1. ZB InP, point defect W_i, dopant-favourable growth limit, μ_W − μ_W(elemental) = -0.16 eV: r2SCAN+rVV10 with HSE06 band edges (remark: a lower state may be missing; the defect may not keep this charge in a larger cell; an unsure finite-size correction; not checked against measurements) formation energy (charge +5, Fermi level at VBM) 3.64 eV
2. gaseous SnCl3(O2CH), name: trichloro(formato)tin: PBE0-D3(BJ)//ωB97X-D3(BJ) (remark: not checked against measurements) vertical ionization energy 11.24 eV, adiabatic ionization potential with rearrangement of the cation 10.29 eV, vertical EA 1.08 eV, AEA 2.45 eV, vertical detachment energy of the anion 3.77 eV
3. Mo(CO)6 adsorbate on a clean RuAl(110) substrate, molecular adsorbate, areal density 1.00 nm⁻²: rev-vdW-DF2 (remark: at best metastable, as a reacted form is lower in r2SCAN+rVV10) length of the shortest adsorbate-to-surface C-Ru bond 1.95 angstrom
4. gas-phase reaction Al(CH3CH(CH3)O)(CH3)2 + Si(OCH3)(OSiH3)3 → Al(OSi(OSiH3)3)(CH3CH(CH3)O)(CH3) + C2H6, second reactant: a molecular model of a methoxy group; surface modeled: silica: ωB97X-D3(BJ) (remark: the new group bends back onto the metal, which a surface may not allow) length of the newly formed Al–O bond in the first product 1.72 angstrom, Mayer bond order of the new Al-O bond in the first product 1.05, Al Hirshfeld charge (first product) 0.58 e
5. protonation of adsorbed acac by CH3OH* to form Hacac* and CH3O* on Co(0001), Hacac: acetylacetone (enol), acac: acetylacetonate: rev-vdW-DF2 (remark: this method missed its lab check) activation barrier from reactants adsorbed at infinite separation 0.35 eV
6. amorphous InGaZnO4 with 6.9 OH groups/nm², N atom (in C6H18N3Ti; bonded to 2 C and Ti; one of 2 alike) of the adsorbed product of the step O-H* + Ti(NMe2)4 → O-Ti(NMe2)3* + HNMe2, adsorption density 0.86 nm⁻²: r2SCAN on r2SCAN+rVV10 geometries (remark: one small patch, and a learned potential made the glass; the surface is metastable, as it has a lower form; the product may have lower forms) ground-state QTAIM charge of N -1.22 e, net Bader charge of the core-ionized nitrogen atom, core-hole charge included -1.19 e, adsorbate Bader electron gain in the core-hole state (overstates charge transfer) 0.24, spread of the N 1s initial-state shifts across like atoms (highest minus lowest) 0.33 eV
7. the gas-phase dissociative ionization e⁻ + MoOS2 → MoOS⁺ + S + 2 e⁻: B2GP-PLYP-D3(BJ)//ωB97X-D3(BJ) (remark: not checked against measurements) thermodynamic threshold (T = 0 K) 12.65 eV
8. elementary step CCH2CH2C* + * → CCH2CHC* + H* on Ru(0001): rev-vdW-DF2 (remark: not checked against measurements) reaction energy E_rxn, non-interacting separate adsorbates -0.21 eV
9. (2×1) reconstruction of clean Si(001), band of the symmetric C-H stretch of CH3 bonded to Si (one mode per cell) at the reacting site after the step SiH3CH3(g) → SiH2CH3* + H* (at the two atoms of one dimer (bare Si and bare Si)), cell area 2.4 nm²: GGA-PBEsol (remark: not checked against measurements; the product may have lower forms; rough, from few k-points) in-plane IR intensity per cell (x + y) 3.4 km/mol
10. oxidative addition Ru(tmm)(CO)2(g) + SiH2Cl2(g) → RuH(SiHCl2)(tmm)(CO)2(g), tmm: trimethylenemethane: ωB97X-D3(BJ) (remark: a species has a lower, rearranged form; the bond is only partly broken in the product) entropy of reaction at 298 K and 1 bar -179.1 J/(mol K), zero-point vibrational energy contribution to the heat of reaction 6.6 kJ/mol
11. amorphous SiO2 with 4.1 OH per nm², reaction O-H* + HfCl4 → O-HfCl3* + HCl at a full inhibitor layer of butyltrihydroxysilane (bound by Si(nBu)(OH)3 + H* → SiC4H11O2* + H2O; 2.8 per nm²), less one molecule per cell,, 1.45 nm² cell, gas at 10 Pa: transition-state theory on optB88-vdW//r2SCAN+rVV10 (remark: not checked against measurements; one patch of a glass that a learned potential made; the slab has a lower form; the top may be a constrained point on the way into the layer; with estimated vibrations) log10 of the net rate per site in s⁻¹ at 150 °C, for this reaction in the absence of competing ones 4.2, log10 of the net rate per site in s⁻¹ at 250 °C, for this reaction in the absence of competing ones 4.1, log10 of the net rate per site in s⁻¹ at 350 °C, for this reaction in the absence of competing ones 4.1
12. amorphous HfO2 with 6.7 OH/nm², reaction Hf(NMe2)4 → Hf(NMe2)3* + NMe2* (Hf(NMe2)4 = tetrakis(dimethylamido)hafnium), surface cell area 1.19 nm², p = 10 Pa: transition-state theory on rev-vdW-DF2//r2SCAN+rVV10 (remark: this method missed its lab check on sticking probabilities; crowded by its periodic images; includes a rearrangement of the surface; one patch of a glass that a learned potential made; the product can fall back, so it assumes a further step that takes 1 s; with estimated vibrations) log10 of the net rate per site in s⁻¹ at 150 °C, for this reaction in the absence of competing ones -14.8, log10 of the net rate per site in s⁻¹ at 250 °C, for this reaction in the absence of competing ones -15.8, log10 of the net rate per site in s⁻¹ at 350 °C, for this reaction in the absence of competing ones -16.6, log10 of the net rate per site in s⁻¹ at 450 °C, for this reaction in the absence of competing ones -17.2
13. isolated slab with 6 metal-atom layers built from bulk P21/c Hf0.5Zr0.5O2 in the (001) orientation, alternating Hf and Zr planes, -3% biaxial strain, clean surfaces: HSE06 on r2SCAN+rVV10 geometries (remark: not checked against measurements; the k-mesh can miss a band edge) surface ionization potential on the side where the vacuum level lies higher 8.37 eV, ionization energy of the surface with the lower vacuum level 8.26 eV, electron affinity of the surface with the higher vacuum level 3.24 eV, depth of the conduction band minimum below the lower of the two surface vacuum levels 3.14 eV, computed bandgap (counting any surface states) 5.12 eV
14. amorphous multicomponent oxide with In, Ga and Zn cations in a mole ratio of 3:2:1, Zn atom (bonded to 4 O and 1 H; to 4 O without the defect; 2.19 Å from the defect) at an O vacancy holding two H (charge +2; as one H on metal and a hydroxyl; the missing O was bonded to 2 In, 1 Ga and 1 Zn; nearest metals Ga at 1.9 Å, Zn at 2.4 Å, In at 2.7 Å, In at 3.0 Å and In at 3.7 Å): HSE06 on r2SCAN geometries (remark: such values missed their lab check; a learned potential made the glass) zinc-67 quadrupolar coupling C_Q 32.6 MHz
15. wet-etch step in which HF in water breaks the B-O bond of the B2O3 cluster model B(OH)2-OB(OH)2, 3 additional explicit water molecules, 1 M etchant, associative mechanism: LC-ωPBE-D3(BJ)/SMD//B3LYP-D4 (remark: this method missed its lab check) largest free energy barrier at 25 °C measured from the reactants or any preceding minimum 52.6 kJ/mol, common logarithm of the transition-state theory (TST) rate per bond per second in 1 molar etchant at 25 °C 3.6
16. zincblende Ge0.5Si0.5, point defect Mn_i: DD-RSH-CAM (remark: a lower state may be missing; this method missed its lab check) most positive stable charge 2 e, lowest stable net charge 0.00 e
17. amorphous multicomponent oxide with In, Ga and Zn cations in a mole ratio of 1:3:6, Ga atom (with a share of the trapped electrons; neighbours O at 1.87, 1.91 and 1.96 Å; nearest metal In at 2.73 Å; 4.15 Å from the defect) at interstitial H (charge -1; as a hydroxyl; nearest metals Ga at 2.4 Å, Zn at 2.6 Å, In at 2.7 Å, In at 2.7 Å and Zn at 3.0 Å): LAK ΔSCF on r2SCAN geometries (remark: not checked against measurements; a learned potential made the glass; metals trap two of the electrons, and in HSE06 such forms are almost never as stable as charge +1; without the cell's charged background, about 0.2 eV higher per unit of positive charge) XPS chemical shift ΔEb of the Ga 2p level relative to its mean in the defect-free film -0.31 eV
18. CH2CH* dissociation into CH2* and CH* on the Al/Rh-terminated RhAl(110) surface: rev-vdW-DF2 (remark: not checked against measurements) reaction energy E_rxn, non-interacting separate adsorbates 1.03 eV
19. an isolated pair of neutral H and Re atoms, lowest electronic state found, spin-unrestricted: scalar-relativistic r2SCAN net unpaired electron count at an internuclear distance of 0.3 Å 4, net unpaired electron count at an internuclear distance of 0.35 Å 4, net unpaired electron count at an internuclear distance of 0.4 Å 4, net unpaired electron count at an internuclear distance of 0.45 Å 4, net unpaired electron count at an internuclear distance of 0.5 Å 4, net unpaired electron count at an internuclear distance of 0.6 Å 4
20. gas-phase dissociation Zr(NEtMe)⁻ → Zr⁻ + NEtMe: ωB97M-V//ωB97X-D3(BJ) (remark: not checked against measurements; an atom's spin-orbit lowering may be too small) energy of dissociation at 0 K 3.53 eV
21. N(CH3)2/t-MoSi2(112), Si-terminated surface, surface cell area 1.24 nm²: rev-vdW-DF2 (remark: not checked against measurements; the surface itself rearranges) adsorbate formation energy, averaged over all adsorbates at 5.6/nm², with respect to CH4(g), NH3(g) and H2(g) 1.15 eV, adsorbate formation energy, averaged over all adsorbates at 6.5/nm², with respect to CH4(g), NH3(g) and H2(g) 1.41 eV
22. Zn/Cu(111) adlayer system with atomic Zn, surface cell area 0.9 nm²: RPBE//rev-vdW-DF2 (remark: not checked against measurements) average adsorption energy per adsorbate at a coverage of 1.1 nm⁻² (negative if bound) -0.69 eV, average adsorption energy per adsorbate at a coverage of 17.7 nm⁻² (negative if bound) -0.99 eV
23. polar orthorhombic (Pca21) Hf0.5Zr0.5O2 with Al on 6.25% of the cation sites and compensating vacancies on 1.56% of the O sites, (111) film at 0% biaxial strain, one quasi-random Hf15Zr15Al2O63 cell: r2SCAN+rVV10 mean Born effective charge on Al atoms 3.36 e, mean Born effective charge on Hf atoms 5.20 e, mean Born effective charge on Zr atoms 5.28 e, mean Born effective charge on O atoms -2.60 e
24. pair of neutral B and Pt atoms in vacuum, interaction energy as a fraction of the bare internuclear repulsion, lowest state identified: scalar-relativistic r2SCAN (remark: not checked against measurements) V(r)/[Z₁Z₂e²/(4πε₀r)] at a separation of 0.5 Å 0.0545, V(r)/[Z₁Z₂e²/(4πε₀r)] at a separation of 0.6 Å 0.0369, V(r)/[Z₁Z₂e²/(4πε₀r)] at a separation of 0.7 Å 0.0250